DFT results

Compound; Symmetry; System; Theory; Result
TiOCl; Pmmn; (001) surface, ending in Cl over Ti; r2SCAN+U+rVV10; outer atoms move out from slab middle (Cl) -0.01 Å
V5Ge3; I4/mcm; (101) surface, ending in V over Ge; r²SCAN; outer atoms move out from slab middle (V) -0.29 Å
Dy2Au2In (100) surface; P4/mbm; terminated by half a plane of In over Au; r²SCAN; outer atoms move out from slab middle (In) -0.25 Å
La5RuTe2; Pbam; (010) surface, ending in La over Te; r2SCAN+rVV10; outer atoms move out from slab middle (La) -0.09 Å
Y3Ru; Pnma; (010) surface, ending in Y over YRu; r²SCAN; outer atoms move out from slab middle (Y) -0.09 Å
LaNi3 (0001) surface; R-3m; terminated by half a plane of Ni over La; r²SCAN; outer atoms move out from slab middle (Ni) -0.34 Å
eta-carbide-type Ti3Cu3O (100) surface; -; terminated by half a plane of Cu2O2 over 2 Cu; r²SCAN; "outer atoms move out from slab middle (Cu) -0.20 Å; outer atoms move out from slab middle (O) -0.30 Å"
Ba2H3Br; P-3m1; (0001) surface, ending in half a plane of Br over Ba; r²SCAN; outer atoms move out from slab middle (Br) -0.21 Å